Calculated properties

r²SCAN gives Ba3Sc2O7 (space group I4/mmm) a formation energy of -3.05 eV/atom.

mBEEF gives tetragonal CsBaP (space group P4/nmm) a formation energy of -0.85 eV/atom.

LDA gives TaMo3Se7Te (space group P3m1) (remark: doubtful: it includes the strain energy of another functional's geometry) a formation energy of -0.68 eV/atom.

PBEsol gives orthorhombic Cd<sub>5</sub>Cu (space group Cmmm) a formation energy of 0.08 eV/atom.

r²SCAN gives trigonal NiAg<sub>2</sub>In<sub>3</sub> (space group P3m1) a formation energy of 0.14 eV/atom.

PBEsol gives cubic Mo<sub>2</sub>CrMn (space group Fm-3m) a formation energy of 0.09 eV/atom.

LDA predicts that orthorhombic Si<sub>2</sub>H<sub>6</sub>Cl<sub>5</sub>SeTa (space group Cmc2<sub>1</sub>) (remark: doubtful: it includes the strain energy of another functional's geometry) has a formation energy of -0.67 eV/atom.

r²SCAN gives Sr2CuAuIn4 (space group Amm2) a formation energy of -0.51 eV/atom.

HSE06 predicts that rhombohedral MgTiN<sub>2</sub> (space group R-3m) has a formation energy of -1.46 eV/atom.

revTPSS gives rhombohedral Hg<sub>2</sub>Cd<sub>3</sub>S<sub>3</sub>Te<sub>2</sub> (space group R3m) (remark: doubtful: it includes the strain energy of another functional's geometry) a formation energy of -0.29 eV/atom.

rSCAN predicts that ScInS2 (space group R-3m) (remark: doubtful: it includes the strain energy of another functional's geometry) has a formation energy of -1.53 eV/atom.

revTPSS predicts that orthorhombic Rb<sub>2</sub>Ag<sub>2</sub>HfS<sub>4</sub> (space group C222) (remark: doubtful: it includes the strain energy of another functional's geometry) has a formation energy of -1.02 eV/atom.

r²SCAN gives rhombohedral Ga<sub>3</sub>Al<sub>5</sub>PAs<sub>7</sub> (space group R3m) a formation energy of -0.58 eV/atom.

r2SCAN+D3(BJ) gives β-PbO<sub>2</sub> (space group P4<sub>2</sub>/mnm) (remark: doubtful: it includes the strain energy of another functional's geometry) a formation energy of -1.04 eV/atom. In experiments on PbO2 (P42/mnm), the formation enthalpy is -277.4 kJ/mol (plattnerite, 298.15 K).

SOGGA predicts that tetragonal Mn<sub>4</sub>CoNi<sub>15</sub> (space group P4/mmm) (remark: doubtful: it includes the strain energy of another functional's geometry) has a formation energy of -0.07 eV/atom.

rVV10 gives orthorhombic ZrSSe (space group Pmn2<sub>1</sub>) a formation energy of -1.50 eV/atom.

WC gives orthorhombic Y<sub>4</sub>CSeS (space group Imma) (remark: doubtful: it includes the strain energy of another functional's geometry) a formation energy of -1.36 eV/atom.

PBEsol predicts that tetragonal Co<sub>2</sub>NiSn (space group P4/mmm) has a formation energy of -0.01 eV/atom.

HSE06 predicts that monoclinic Y<sub>4</sub>CoCuPd (space group P2/m) has a formation energy of -0.27 eV/atom.

PBEsol predicts that TiFe6Ge6 (space group Immm) has a formation energy of -0.29 eV/atom.

rVV10 predicts that tetragonal Ge<sub>2</sub>Mg<sub>3</sub>ZnO<sub>6</sub> (space group P4mm) has a formation energy of -1.81 eV/atom.

r²SCAN gives HfZr2CrC4 (space group C2/m) a formation energy of -0.70 eV/atom.

MS1 gives La3Cu2 (space group I4/mmm) a formation energy of -0.10 eV/atom.

PBEsol predicts that tetragonal Ca<sub>3</sub>W<sub>2</sub>N<sub>6</sub> (space group I4/mmm) has a formation energy of -1.05 eV/atom.

MACE-MPA-0 (machine-learned potential) gives trigonal Sr<sub>3</sub>PbTi<sub>2</sub>O<sub>9</sub> (space group P-3m1) a formation energy of -2.77 eV/atom.

LAK predicts that tetragonal Ni<sub>5</sub>GaAs (space group P4/mmm) (remark: doubtful: it includes the strain energy of another functional's geometry) has a formation energy of -0.21 eV/atom.

LDA gives hexagonal BaNbAs<sub>2</sub> (space group P6<sub>3</sub>/mmc) (remark: doubtful: it includes the strain energy of another functional's geometry) a formation energy of -0.79 eV/atom.

LDA gives HfGeSeTe3 (space group Cmc21) (remark: doubtful: it includes the strain energy of another functional's geometry) a formation energy of -0.54 eV/atom.

PET-MAD-S 1.6 (machine-learned potential) gives tetragonal Ag<sub>2</sub>Cu<sub>3</sub> (space group I4/mmm) a formation energy of 0.10 eV/atom.

vdW-DF2 predicts that hexagonal CaHgAs (space group P6<sub>3</sub>/mmc) has a formation energy of -0.41 eV/atom.

PBEsol gives Sr2MoAgO6 (space group C2/m) a formation energy of -2.13 eV/atom.

OFR2 predicts that monoclinic Sb<sub>2</sub>OS<sub>2</sub> (space group C2/m) (remark: doubtful: it includes the strain energy of another functional's geometry) has a formation energy of -0.66 eV/atom.